crystal & space group & system & method & remark & result \\
\hline
aqueous cleavage of the Ti-N bond of Ti(NH$_{2}$)$_{3}$-NHTi(NH$_{2}$)$_{3}$ (a cluster model of a nitrogen-rich nitride of Ti) by HCl & - & direct mechanism with no adduct intermediate, 3 additional explicit waters, preformed etchant complex at 1 mol/L & ωB97M-V/SMD//B3LYP-D4 & this method missed its lab check; includes the metal's uptake of water; the metal may hold too few waters; forms with a further bridge, which can be much lower, were left out & electronic energy of the pre-reaction complex with respect to the separated reactants -546.6 kJ mol⁻¹; TS electronic energy relative to free reactants (Ti-N bond breaking) -472.9 kJ mol⁻¹; product complex (PC) electronic energy relative to infinitely separated reactants -521.8 kJ mol⁻¹ \\
Cu3Al & Pmmn & free-standing 0.63 nm thick (100) film, with the a axis shorter than b, 3 atomic layers, 300 K, current along [010] & r2SCAN & not checked against measurements & ballistic-limit G/W (chemical potential shift Δμ = -0.2 eV) 8.80 G₀/nm; ballistic-limit G/W (chemical potential shift Δμ = -0.1 eV) 8.95 G₀/nm; ballistic-limit G/W (chemical potential shift Δμ = +0.1 eV) 9.12 G₀/nm; ballistic-limit G/W (chemical potential shift Δμ = +0.2 eV) 9.02 G₀/nm \\
sapphire (aluminium oxide) & - & Bi-on-Al substitution, spin-polarized, total moment 1 μB at charge state -1 and 0 μB at charge state -2 & HISS + one-dimensional multiphonon theory with HSE06 coupling & such values missed their lab check badly, and real capture can be far faster & electron-capture cross section of the -1 charge state at 300 K, direct multiphonon process 1.4e-17 cm² \\
SiO$_{2}$(101) (α-cristobalite, 4.9 single silanols/nm²) & - & reaction O-GaMe2* + tBuOH → O-GaMe(OtBu)* + CH4 (co-reactant's ligand exchange; following O-H* + GaMe3 → O-GaMe2* + CH4; the grafted Ga is bonded to one O and one OH of the surface), 1.63 nm² surface cell & rev-vdW-DF2//r²SCAN+rVV10 & r2SCAN+rVV10 missed its lab check on barriers & activation energy E$_{a}$ measured from the adsorbed state 1.12 eV; E$_{TS}$ relative to the separated reactants 0.14 eV; back-reaction barrier from the surface-bound products 1.04 eV \\